Simulation summary

At the r2SCAN with semicore states level, an O atom (bonded to 2 In and 1 Zn at 1.94 to 2.11 Å) in amorphous InGaZnO4 (cooled at 3 K/ps) (defect-free, quenched sample 6) (remark: such values missed their lab check; a learned potential made the glass) shows a ¹⁷O quadrupolar coupling constant C_Q of 5.44 MHz.
According to r²SCAN, an O atom (bonded to 2 In and 1 Ga; 2.89 Å from the defect) at an O vacancy (charge 0; the missing O was bonded to 2 In and 1 Ga; nearest metals Ga at 1.6 Å, In at 2.0 Å, In at 2.6 Å, In at 3.1 Å and In at 3.4 Å) in amorphous In-Ga-O with In:Ga = 2:1 (remark: such values missed their lab check; a learned potential made the glass) has a ¹⁷O quadrupolar coupling constant C_Q of 6.09 MHz and an electric field gradient asymmetry parameter of 0.08.
According to LAK on r2SCAN geometries, an O atom (bonded to 2 In and 2 Ga; 3.34 Å from the defect) at interstitial H (charge -1; as a hydroxyl; nearest metals Ga at 2.3 Å, In at 2.5 Å, In at 2.5 Å, In at 2.8 Å and Ga at 3.1 Å) in amorphous In-Ga-O with In:Ga = 1:2 (remark: such values missed their lab check; a learned potential made the glass; metals trap two of the electrons, and in HSE06 such forms are almost never as stable as charge +1; includes a lasting rearrangement of the glass; the sign means little, as η is near 1) has a ¹⁷O quadrupolar coupling constant C_Q of -1.90 MHz.
At the LAK on r2SCAN geometries level, an O atom (bonded to 3 Ga; 3.53 Å from the defect) at an O vacancy holding one H (charge +1; as H on metal; the missing O was bonded to 3 Ga; nearest metals Ga at 1.6 Å, Ga at 2.2 Å, Ga at 2.7 Å, Zn at 3.2 Å and Ga at 3.5 Å) in amorphous Ga-Zn oxide (Ga:Zn = 2:1) (remark: such values missed their lab check; a learned potential made the glass) shows a ¹⁷O quadrupolar coupling constant C_Q of 3.88 MHz.
According to LAK on r2SCAN geometries, an O atom (bonded to 3 In and 1 Zn; 3.60 Å from the defect) at an O vacancy (charge +2; the missing O was bonded to 2 In and 2 Ga; nearest metals Ga at 2.2 Å, In at 2.4 Å, In at 2.5 Å, Ga at 3.0 Å and Ga at 3.3 Å) in amorphous In-Ga-Zn-O (In:Ga:Zn = 2:3:1) (remark: such values missed their lab check; a learned potential made the glass) has a ¹⁷O quadrupolar coupling constant C_Q of 2.13 MHz.
According to r²SCAN, an O atom (bonded to 4 In; 3.22 Å from the defect) at interstitial H (charge +1; as a hydroxyl; nearest metals Zn at 2.3 Å, In at 2.4 Å, In at 2.4 Å, In at 2.6 Å and In at 3.7 Å) in amorphous In-Zn-O with In:Zn = 5:1 (remark: such values missed their lab check; a learned potential made the glass) has a ¹⁷O quadrupolar coupling constant C_Q of 2.00 MHz and an electric field gradient asymmetry parameter of 0.59.
According to LAK on r2SCAN geometries, an O atom (bonded to 2 Ga and 2 Zn; 2.93 Å from the defect) at an O vacancy (charge 0; the missing O was bonded to 1 In, 1 Ga and 2 Zn; nearest metals Zn at 1.7 Å, In at 1.7 Å, Zn at 1.8 Å, Ga at 2.4 Å and Ga at 3.6 Å) in amorphous In-Ga-Zn-O (In:Ga:Zn = 1:4:1) (remark: such values missed their lab check; a learned potential made the glass) has a ¹⁷O quadrupolar coupling constant C_Q of -1.53 MHz.
According to HSE06 on r2SCAN geometries, an O atom (bonded to 4 Ga; to 3 Ga without the defect; 2.91 Å from the defect) at an O vacancy (charge 0; the missing O was bonded to 3 Ga; nearest metals Ga at 1.5 Å, Ga at 1.6 Å, Ga at 2.3 Å, Ga at 3.4 Å and Ga at 3.4 Å) in amorphous Ga-Zn-O with Ga:Zn = 5:1 (remark: such values missed their lab check; a learned potential made the glass) has a ¹⁷O quadrupolar coupling constant C_Q of 3.37 MHz.
According to LAK on r2SCAN geometries, an O atom (bonded to 2 In, 1 Ga and 1 Zn; to 2 In and 1 Ga without the defect; 3.01 Å from the defect) at an O vacancy holding one H (charge +1; as H on metal; the missing O was bonded to 1 In, 1 Ga and 1 Zn; nearest metals Ga at 1.8 Å, In at 2.1 Å, Zn at 2.3 Å, Ga at 3.1 Å and In at 3.7 Å) in amorphous In-Ga-Zn-O (In:Ga:Zn = 3:2:1) (remark: such values missed their lab check; a learned potential made the glass; the sign means little, as η is near 1) has a ¹⁷O quadrupolar coupling constant C_Q of -2.84 MHz.
At the LAK on r2SCAN geometries level, an O atom (bonded to 3 In and 1 Zn; 3.24 Å from the defect) at an O vacancy with one H 3.9 Å away (charge +1; as H on metal; the missing O was bonded to 1 In and 3 Zn; the metals nearest to the vacant site are Zn at 2.0 Å, Zn at 2.1 Å, Zn at 2.4 Å, In at 2.5 Å and In at 3.0 Å) in amorphous In-Ga-Zn oxide (In:Ga:Zn = 3:1:1) (remark: such values missed their lab check; a learned potential made the glass) shows a ¹⁷O quadrupolar coupling constant C_Q of -1.95 MHz.
According to r²SCAN, an O atom (bonded to 1 Ga and 2 Zn; to 1 Ga and 3 Zn without the defect; 3.21 Å from the defect) at interstitial H (charge -1; as H on metal; nearest metals Zn at 1.6 Å, Zn at 1.8 Å, Ga at 2.5 Å, Zn at 3.1 Å and Zn at 3.3 Å) in amorphous In-Ga-Zn oxide (In:Ga:Zn = 1:3:6) (remark: such values missed their lab check; a learned potential made the glass; usually not the lowest form at this charge) has a ¹⁷O quadrupolar coupling constant C_Q of 3.20 MHz and an electric field gradient asymmetry parameter of 0.70.
At the r2SCAN with semicore states level, an O atom (bonded to 3 Ga at 1.88 to 1.95 Å) in amorphous Ga2O3 (defect-free, quenched sample 8) (remark: such values missed their lab check; a learned potential made the glass) shows a ¹⁷O quadrupolar coupling constant C_Q of 4.86 MHz.
According to HSE06 on r2SCAN geometries, an O atom (bonded to 2 In and 3 Zn; 3.71 Å from the defect) at an O vacancy (charge +2; the missing O was bonded to 1 In and 3 Zn; nearest metals Zn at 2.2 Å, Zn at 2.4 Å, Zn at 2.4 Å, In at 2.6 Å and Zn at 3.1 Å) in amorphous In-Zn-O with In:Zn = 1:3 (remark: such values missed their lab check; a learned potential made the glass) has a ¹⁷O quadrupolar coupling constant C_Q of -1.34 MHz.
At the LAK on r2SCAN geometries level, an O atom (bonded to 3 Ga at 1.83 to 2.00 Å) in amorphous In-Ga-O with In:Ga = 1:1 (defect-free, quenched sample 5) (remark: such values missed their lab check; a learned potential made the glass) shows a ¹⁷O quadrupolar coupling constant C_Q of 4.82 MHz.
At the HSE06 on r2SCAN geometries level, an O atom (bonded to 1 In and 2 Ga; to 1 In, 2 Ga and 1 Zn without the defect; 2.00 Å from the defect) at an O vacancy (charge +2; the missing O was bonded to 1 In and 2 Ga; nearest metals Ga at 2.1 Å, Ga at 2.3 Å, In at 3.2 Å, In at 3.4 Å and Ga at 3.5 Å) in amorphous In-Ga-Zn-O (In:Ga:Zn = 1:2:1) (remark: such values missed their lab check; a learned potential made the glass; the structure isn't a minimum in HSE06; includes a lasting rearrangement of the glass) shows a ¹⁷O quadrupolar coupling constant C_Q of -3.88 MHz.
According to HSE06 on r2SCAN geometries, an O atom (bonded to 1 In and 2 Ga; 2.78 Å from the defect) at an O vacancy (charge 0; the missing O was bonded to 2 In and 1 Ga; nearest metals In at 1.3 Å, In at 1.8 Å, Ga at 2.9 Å, Zn at 3.3 Å and Zn at 3.5 Å) in amorphous In-Ga-Zn oxide (In:Ga:Zn = 1:3:2) (remark: such values missed their lab check; a learned potential made the glass) has a ¹⁷O quadrupolar coupling constant C_Q of 5.93 MHz.
According to HSE06 on r2SCAN geometries, an O atom (bonded to 1 In, 1 Ga and 2 Zn; 2.41 Å from the defect) at an O vacancy with one H 2.7 Å away (charge -1; as H on metal; the missing O was bonded to 2 In and 2 Zn; the metals nearest to the vacant site are In at 1.7 Å, Zn at 1.9 Å, In at 2.0 Å, Zn at 2.7 Å and Ga at 3.6 Å) in amorphous In-Ga-Zn-O (In:Ga:Zn = 5:1:6) (remark: such values missed their lab check; a learned potential made the glass; it may ionize in a larger cell; metals trap two of the electrons, and in HSE06 such forms are almost never as stable as charge +1) has a ¹⁷O quadrupolar coupling constant C_Q of 2.31 MHz.
At the LAK on r2SCAN geometries level, an O atom (bonded to 4 Zn; 3.79 Å from the defect) at interstitial H (charge -1; as a hydroxyl; nearest metals Zn at 2.3 Å, Zn at 2.5 Å, Zn at 2.8 Å, Zn at 3.0 Å and Zn at 3.4 Å) in amorphous Ga-Zn oxide (Ga:Zn = 1:5) (remark: such values missed their lab check; a learned potential made the glass; metals trap two of the electrons, and in HSE06 such forms are almost never as stable as charge +1; includes a lasting rearrangement of the glass; the sign means little, as η is near 1) shows a ¹⁷O quadrupolar coupling constant C_Q of 2.61 MHz.
At the LAK on r2SCAN geometries level, an O atom (bonded to 4 Zn; 3.97 Å from the defect) at interstitial H (charge +1; as a hydroxyl; nearest metals Zn at 2.4 Å, Zn at 2.4 Å, Zn at 2.6 Å, Zn at 2.6 Å and In at 2.7 Å) in amorphous In-Zn-O with In:Zn = 1:5 (remark: such values missed their lab check; a learned potential made the glass) shows a ¹⁷O quadrupolar coupling constant C_Q of 1.44 MHz.
According to LAK on r2SCAN geometries, an O atom (bonded to 3 In and 1 Zn; 3.47 Å from the defect) at an O vacancy (charge +2; the missing O was bonded to 3 In and 1 Zn; nearest metals In at 2.0 Å, Zn at 2.2 Å, In at 2.4 Å, In at 2.5 Å and In at 3.5 Å) in amorphous In-Zn-O with In:Zn = 1:1 (remark: such values missed their lab check; a learned potential made the glass) has a ¹⁷O quadrupolar coupling constant C_Q of 1.62 MHz.
According to HSE06 on r2SCAN geometries, an O atom (bonded to 1 In, 1 Ga and 1 Zn; 2.35 Å from the defect) at interstitial H (charge -1; as a hydroxyl; nearest metals Zn at 2.4 Å, In at 2.7 Å, In at 2.8 Å, In at 2.8 Å and Ga at 3.4 Å) in amorphous In-Ga-Zn-O (In:Ga:Zn = 4:2:3) (remark: such values missed their lab check; a learned potential made the glass; it may ionize in a larger cell; metals trap two of the electrons, and in HSE06 such forms are almost never as stable as charge +1; includes a lasting rearrangement of the glass) has a ¹⁷O quadrupolar coupling constant C_Q of 4.61 MHz.
At the r2SCAN with semicore states level, an O atom (bonded to 4 Zn at 1.90 to 2.02 Å) in amorphous In-Ga-Zn-O (In:Ga:Zn = 1:1:2) (defect-free, quenched sample 8) (remark: such values missed their lab check; a learned potential made the glass) shows a ¹⁷O quadrupolar coupling constant C_Q of 3.16 MHz.
At the LAK on r2SCAN geometries level, an O atom (bonded to 1 In, 1 Ga and 1 Zn; 3.61 Å from the defect) at interstitial H (charge +1; as a hydroxyl; nearest metals In at 2.5 Å, In at 2.6 Å, Zn at 2.6 Å, In at 2.7 Å and Zn at 2.7 Å) in amorphous In-Ga-Zn-O (In:Ga:Zn = 5:1:3) (remark: such values missed their lab check; a learned potential made the glass) shows a ¹⁷O quadrupolar coupling constant C_Q of 5.08 MHz.
According to HSE06 on r2SCAN geometries, an O atom (bonded to 4 Zn; 2.58 Å from the defect) at interstitial H (charge +1; as a hydroxyl; nearest metals Zn at 2.2 Å, Ga at 2.3 Å, Zn at 2.4 Å, Zn at 2.6 Å and Ga at 2.6 Å) in amorphous Ga-Zn-O with Ga:Zn = 1:1 (remark: such values missed their lab check; a learned potential made the glass; the sign means little, as η is near 1) has a ¹⁷O quadrupolar coupling constant C_Q of -2.08 MHz.
According to r2SCAN with semicore states, an O atom (bonded to 1 In and 3 Zn at 1.95 to 2.16 Å) in amorphous In-Zn-O with In:Zn = 1:2 (defect-free, quenched sample 6) (remark: such values missed their lab check; a learned potential made the glass) has a ¹⁷O quadrupolar coupling constant C_Q of 2.18 MHz.
At the HSE06 on r2SCAN geometries level, an O atom (bonded to 1 Ga and 3 Zn; 3.28 Å from the defect) at an O vacancy (charge +2; the missing O was bonded to 1 Ga and 3 Zn; nearest metals Ga at 2.1 Å, Zn at 2.3 Å, Zn at 2.4 Å, Zn at 2.5 Å and Zn at 3.2 Å) in amorphous Ga-Zn-O with Ga:Zn = 1:2 (remark: such values missed their lab check; a learned potential made the glass) shows a ¹⁷O quadrupolar coupling constant C_Q of -3.81 MHz.
According to LAK on r2SCAN geometries, an O atom (bonded to 1 In, 1 Ga and 2 Zn; 3.21 Å from the defect) at an O vacancy (charge 0; the missing O was bonded to 2 In, 1 Ga and 1 Zn; nearest metals In at 2.3 Å, In at 2.4 Å, Zn at 2.5 Å, Ga at 3.0 Å and Zn at 3.2 Å) in amorphous In-Ga-Zn-O (In:Ga:Zn = 2:1:3) (remark: such values missed their lab check; a learned potential made the glass) has a ¹⁷O quadrupolar coupling constant C_Q of -3.21 MHz.
According to r²SCAN, an O atom (bonded to 2 In and 2 Zn; 3.64 Å from the defect) at an O vacancy with one H 2.8 Å away (charge -1; as H on metal; the missing O was bonded to 1 In, 1 Ga and 2 Zn; the metals nearest to the vacant site are Ga at 1.5 Å, In at 1.8 Å, Zn at 2.7 Å, Zn at 2.9 Å and Zn at 3.0 Å) in amorphous In-Ga-Zn oxide (In:Ga:Zn = 3:1:2) (remark: such values missed their lab check; a learned potential made the glass; it may ionize in a larger cell; metals trap two of the electrons, and in HSE06 such forms are almost never as stable as charge +1; the sign means little, as η is near 1) has a ¹⁷O quadrupolar coupling constant C_Q of 2.24 MHz and an electric field gradient asymmetry parameter of 0.94.
At the HSE06 on r2SCAN geometries level, an O atom (bonded to 2 In and 1 Ga; 3.76 Å from the defect) at interstitial H (charge +1; as a hydroxyl; nearest metals Ga at 2.7 Å, In at 2.7 Å, In at 2.8 Å, In at 2.9 Å and In at 3.0 Å) in amorphous In-Ga-Zn oxide (In:Ga:Zn = 4:1:1) (remark: such values missed their lab check; a learned potential made the glass; includes a lasting rearrangement of the glass) shows a ¹⁷O quadrupolar coupling constant C_Q of 4.06 MHz.
According to HSE06 on r2SCAN geometries, an O atom (bonded to 2 In and 2 Ga; 3.97 Å from the defect) at an O vacancy (charge +2; the missing O was bonded to 3 In and 1 Ga; nearest metals In at 1.9 Å, In at 2.2 Å, Ga at 2.4 Å, In at 2.6 Å and In at 3.3 Å) in amorphous In-Ga-O with In:Ga = 3:1 (remark: such values missed their lab check; a learned potential made the glass) has a ¹⁷O quadrupolar coupling constant C_Q of 2.95 MHz.
According to r2SCAN with semicore states, an O atom (bonded to 3 In and 1 Zn at 2.10 to 2.28 Å) in amorphous In-Zn-O with In:Zn = 2:1 (defect-free, quenched sample 5) (remark: such values missed their lab check; a learned potential made the glass; the sign means little, as η is near 1) has a ¹⁷O quadrupolar coupling constant C_Q of -2.03 MHz.
At the LAK on r2SCAN geometries level, an O atom (bonded to 4 In; 3.62 Å from the defect) at interstitial H (charge +1; as a hydroxyl; nearest metals In at 2.4 Å, In at 2.6 Å, In at 2.7 Å, In at 2.9 Å and In at 3.0 Å) in a-In$_{2}$O$_{3}$ (remark: such values missed their lab check; a learned potential made the glass) shows a ¹⁷O quadrupolar coupling constant C_Q of 2.50 MHz.